DFT results

* In in place of one Si atom 3.4 Å below the Si/Ti-terminated TiSi(210) surface, axes b < c < a: r²SCAN+rVV10 on rescaled rev-vdW-DF2 geometries (remark: the same calculation in rev-vdW-DF2 missed its lab check on pure metals) substitutional incorporation energy (In source: gaseous InH$_{3}$ minus 3/2 H$_{2}$, Si sink: crystalline Si) 0.39 eV, impurity segregation energy, E(this site) − E(same site type 5.0 Å deep) 0.15 eV
* Ga at an W site in a-W$_{36}$Si$_{14}$N$_{50}$, site-averaged: PBEsol on r²SCAN geometries (remark: not checked against measurements; a learned potential made the glass; the glass settled further at some sites) substitutional energy with respect to bulk gallium and bulk tungsten 0.24 eV
* Re at an W site in a-W$_{4}$N, site-averaged: PBEsol on r²SCAN geometries (remark: not checked against measurements; a learned potential made the glass) substitutional energy with respect to bulk rhenium and bulk tungsten -0.14 eV
* Nb in place of one Ir atom 3.5 Å below the Si-terminated IrSi(011) surface, axes b < a < c: r²SCAN+rVV10 on rescaled rev-vdW-DF2 geometries (remark: the same calculation in rev-vdW-DF2 missed its lab check on pure metals) Nb_Ir defect formation energy with chemical potentials from solid Nb and solid Ir 0.75 eV
* Si/Ti-terminated C54-TiSi$_{2}$(131) with one Si atom 2.8 Å below the surface replaced by W, a < b < c setting: r²SCAN+rVV10 on rescaled rev-vdW-DF2 geometries (remark: the same calculation in rev-vdW-DF2 missed its lab check on pure metals) W_Si defect formation energy with chemical potentials from solid W and solid Si 1.63 eV, impurity segregation energy, E(this site) − E(same site type 4.6 Å deep) -0.47 eV
* hexagonal MoSi$_{2}$(10$\bar{1}$1) surface (Si-terminated) containing one Br-on-Mo point defect at a depth of 1.7 Å, optimized geometry has Br off its nominal site: RPBE on rescaled rev-vdW-DF2 geometries (remark: the same calculation in rev-vdW-DF2 missed its lab check on pure metals; a host atom moved far off its site; metastable, as a structure with a displaced host atom lies lower) E$_{f}$(Br_Mo) vs. HBr(g) − 0.5 H$_{2}$(g) and solid Mo 2.15 eV
* Co in place of one Ru atom 0.3 Å below the Ru(10-11) surface: BEEF-vdW on rescaled rev-vdW-DF2 geometries (remark: the same calculation in rev-vdW-DF2 missed its lab check on pure metals) E$_{f}$(Co_Ru) referenced to solid Ru and FM bulk Co 0.08 eV
* Mg on W's site in amorphous Ru46W28N26, mean over sites: RPBE on r²SCAN geometries (remark: not checked against measurements; a learned potential made the glass; only 2 sites gave a value) substitutional energy with respect to bulk magnesium and bulk tungsten -0.08 eV
* Zr in place of one Cu atom 5.4 Å below the Cu(100) surface: rev-vdW-DF2 (remark: this method missed its lab check on pure metals) Zr_Cu defect formation energy with chemical potentials from solid Zr and solid Cu 0.30 eV
* one Al atom filling a monovacancy 4.6 Å beneath the W(100) surface: rev-vdW-DF2 (remark: this method missed its lab check on pure metals) Al_W defect formation energy with chemical potentials from solid Al and solid W 0.49 eV
* Ga_Ni in the outermost plane of the ferromagnetic Ni(100) surface: r²SCAN+rVV10 on rescaled rev-vdW-DF2 geometries (remark: the same calculation in rev-vdW-DF2 missed its lab check on pure metals) E$_{sub}$ (Ga from GaH$_{3}$(g) − 3/2 H$_{2}$(g), Ni to FM bulk Ni) -3.17 eV, impurity segregation energy, E(this site) − E(same site type 5.2 Å deep) -0.63 eV
* Re at an Zr site in a-Zr$_{41}$Si$_{11}$N$_{48}$, site-averaged: PBEsol on r²SCAN geometries (remark: not checked against measurements; a learned potential made the glass) substitutional energy with respect to bulk rhenium and bulk zirconium 3.83 eV
* H in place of one Si atom 4.2 Å below the Ru/Si-terminated CsCl-type RuSi(110) surface, H sits at the side of the vacancy, whose formation is included: rev-vdW-DF2 (remark: this method missed its lab check on pure metals) E$_{subst}$(H_Si) relative to ½ H$_{2}$(g) and Si(s) 1.83 eV
* Ir in place of one Rh atom 2.2 Å below the Rh(111) surface: rev-vdW-DF2 (remark: this method missed its lab check on pure metals) Ir_Rh defect formation energy with chemical potentials from solid Ir and solid Rh -0.08 eV, impurity segregation energy, E(this site) − E(same site type 4.3 Å deep) 0.00 eV
* substitutional S at the Si site 3.8 Å below the Co/Si-terminated CoSi$_{2}$(110) surface: rev-vdW-DF2 (remark: this method missed its lab check on pure metals) S-for-Si substitutional energy with μ(S) = E(H$_{2}$S, gas) − E(H$_{2}$, gas) and μ(Si) = E(solid Si) per atom 0.75 eV
* TiN(100) surface with one Ti atom 4.2 Å below it replaced by H, side-of-vacancy site for H, vacancy formation energy included: BEEF-vdW on rescaled rev-vdW-DF2 geometries (remark: the same calculation in rev-vdW-DF2 missed its lab check on pure metals; run without spin, though it may be magnetic) E$_{subst}$(H_Ti) relative to ½ H$_{2}$(g) and Ti(s) 3.60 eV